Computed values

O$_{24}$P$_{6}$PbTi$_{4}$ in R-3, #148, neutral missing O atom ($\mathrm{V_{O}}$) (site 2 of 4), 35-atom host supercell, chemical potentials taken from the elemental phases / MACE-MPA-0 (machine-learned potential) / formation enthalpy 4.56 eV